According to HSE06 (VASP), O on Ir(111) under +5% strain has an O chemisorption energy at 1/4 ML of -1.38 eV, an E_ads(O) from 1/4 to 1/2 ML of -1.26 eV, an energy of adsorption of additional oxygen from 1/2 up to 1 monolayer coverage of -0.811 eV and an adsorbate-induced work function change at 1/4 ML of 0.15 eV.
At the PET-MAD (a learned potential) level, B hopping along Si²⁺-O-Si⁴⁺ at a Si(001)/SiO2 interface, model A (across 27: Si-O-Si 161°) at -3.0% strain with charge +1 shows a formation energy referenced to the atom in crystalline Si and the host in the same charge state of 3.25 eV and a migration barrier of 0.781 eV.
At the r2SCAN (our DFT code) level, O on Be(0001) under -4.9% strain shows an O chemisorption energy at 1/4 ML of -3.54 eV, an E_ads(O) from 1/4 to 1/2 ML of -2.82 eV, an energy of adsorption of additional oxygen from 1/2 up to 1 monolayer coverage of 0.315 eV and a perpendicular O vibrational frequency at 1/4 ML of 568 cm-1.
At the r²SCAN level, a (20-23) grain boundary in Ru with S in hole 1 and C in hole 3 and S for its roomy atom and its tight atom taken out shows a per-defect segregation energy of -1.67 eV, a γGB of -0.304 J m-2, an excess volume of 1.48 angstrom and a specific resistance of 1.041 fΩ m².
At the a tunnelling model on r2SCAN (VASP, relaxed) level, Sb-doped a-Ti0.50Si0.50/Si contact sample 23 (dopant on Si site 4, layer 2, coordination: 2 Ti + 3 Si) shows a log10(contact resistivity in ohm-cm²) of -9.34.
According to r2SCAN (our DFT code, unrelaxed, spin orbit: False), the indium impurity occupying germanium site 3 in plane 2, surrounded by 3 Ge and 1 Si, at an amorphous Ti0.50(Si,Ge)0.50 contact on Si0.5Ge0.5 (sample 21) has an E_seg (bulk → site) of -0.524 eV and a ΔΦBn of 0.229 eV.
At the PET-MAD (a learned potential) level, a Σ11(113) grain boundary in Cu with C for its tight atom shows a per-defect segregation energy of 0.157 eV and an excess volume of 0.753 angstrom.
At the PET-MAD (a learned potential, unrelaxed) level, substitutional Se on Si site 1 of plane 3, with 4 Si nearest neighbors, in sample 22 of an amorphous Ti0.50Si0.50 contact to Si shows an E_seg (bulk → site) of -0.453 eV.
According to ωB97M-V (Psi4, def2-TZVPD), H3Si-NH2 bond activation by insertion of AlH has a well depth of the reactant complex of 41.56 kJ/mol and a ΔrE of -159.56 kJ/mol.
According to the mean of r2SCAN and BEEF-vdW, O on Al(111) under -4.9% strain has an O chemisorption energy at 1/4 ML of -4.35 eV, an E_ads(O) from 1/4 to 1/2 ML of -4.32 eV, an energy of adsorption of additional oxygen from 1/2 up to 1 monolayer coverage of -4.57 eV, an adsorbate-induced work function change at 1/4 ML of 0.09 eV and a ΔE for exchanging the top two layers in the presence of oxygen of 0.00 eV/atom.
According to HSE06 (our DFT code), atomic oxygen on the Rh(111) surface has an O chemisorption energy at 1/4 ML of -1.65 eV and an adsorbate-induced work function change at 1/4 ML of 1.06 eV.
At the a tunnelling model on HSE06 (our DFT code, unrelaxed) level, B for Si in plane 3 (site 1, with 4 Si as neighbours) at a contact of amorphous Ti0.50Si0.50 on Si, wide sample 1 shows a log10(contact resistivity in ohm-cm²) of -8.42.
At the PET-MAD (a learned potential) level, a single P atom hopping along the O-Si⁴⁺-O unit at site 30, with Si-O-Si bond angles of 156° and 147°, in model C of the SiO2/Si(110) interface shows a defect formation energy E_form, taking the atom in crystalline silicon as the reference of 4.47 eV and an E_final − E_initial for the jump of 0.505 eV.
According to r²SCAN, the Mo Σ5(210) grain boundary with substitutional S at the tight site has a per-defect segregation energy of -2.71 eV, a γGB of 0.294 J m-2, an excess volume of 0.935 angstrom and a specific resistance of 1.265 fΩ m².
According to r2SCAN (VASP, free layers: 2, k points: 12, layers: 4), oxygen on Pt(111) at -2% strain has an O chemisorption energy at 1/4 ML of -0.961 eV, an E_ads(O) from 1/4 to 1/2 ML of -0.495 eV, an energy of adsorption of additional oxygen from 1/2 up to 1 monolayer coverage of 1.12 eV and a perpendicular O vibrational frequency at 1/4 ML of 504 cm-1.
According to HSE06 + spin-orbit coupling, the boron impurity occupying germanium site 3 in plane 3, surrounded by 3 Ge and 1 Si, at an amorphous Ti0.50(Si,Ge)0.50 contact on Si0.5Ge0.5 (sample 13) has an E_seg (bulk → site) of -0.152 eV and a ΔΦBn of 0.377 eV.
At the r²SCAN level, a Σ19(116) grain boundary in Cu with C in hole 1 and S in hole 2 and C for its roomy atom and S for its tight atom shows a per-defect segregation energy of -0.867 eV, a γGB of -0.606 J m-2, an excess volume of 1.56 angstrom and a specific resistance of 0.6778 fΩ m².
At the PET-MAD (a learned potential) level, silicon diffusion via Si⁰-Si²⁺-O at the -4.0% strained SiO2/Si(001) interface (model A, entry 7, Si-Si bond length 2.40 Å, Si-O-Si bond angle 136°) shows a defect formation energy E_form, taking the atom in crystalline silicon as the reference of 3.72 eV and a migration barrier of 0.481 eV.
According to PET-MAD (a learned potential), a Σ = 7 (123) CSL boundary in molybdenum with one C atom in interstice 1 and one O atom in interstice 3 per 2-fold cell has a per-defect segregation energy of -1.69 eV, a γGB of 0.286 J m-2 and an excess volume of 0.389 angstrom.
At the PET-MAD (a learned potential) level, the S-doped Cu Σ5(310) GB (interstitial site 1) shows a per-defect segregation energy of -0.522 eV, a γGB of 0.532 J m-2 and an excess volume of 0.872 angstrom.
According to r2SCAN (VASP, on a learned potential's structure), C hopping along C(for Si³⁺)-C(for O)-C(for Si⁴⁺) at a Si(111)/SiO2 interface, model A (across 40: Si-O-Si 159°) at -1.0% strain has an E_final − E_initial for the jump of 0.00110 eV and a migration barrier of 3.80 eV.
According to PET-MAD (a learned potential), Si hopping along Si⁰-Si²⁺-NH(for O) at a rough Si(001)/SiO2 interface (entry 27: Si-Si 2.45 Å, Si-O-Si 142°) at +1.0% strain has a defect formation energy E_form, taking the atom in crystalline silicon as the reference of 2.92 eV and an E_final − E_initial for the jump of -0.465 eV.
At the PET-MAD (a learned potential) level, oxygen adsorbed on a Pt bilayer on Ag(111) at a strain of -3.7% shows an O chemisorption energy at 1/4 ML of -2.15 eV, an E_ads(O) from 1/4 to 1/2 ML of -1.46 eV, an energy of adsorption of additional oxygen from 1/2 up to 1 monolayer coverage of -0.171 eV and a perpendicular O vibrational frequency at 1/4 ML of 450 cm-1.
At the the mean of r2SCAN and BEEF-vdW level, oxygen on a monolayer of Ir on Os on Ir(111) shows an O chemisorption energy at 1/4 ML of -1.45 eV, an E_ads(O) from 1/4 to 1/2 ML of -1.12 eV, an energy of adsorption of additional oxygen from 1/2 up to 1 monolayer coverage of -0.159 eV, an adsorbate-induced work function change at 1/4 ML of 0.46 eV, a perpendicular O vibrational frequency at 1/4 ML of 493 cm-1 and a ΔE for exchanging the top two layers in the presence of oxygen of -0.047 eV/atom.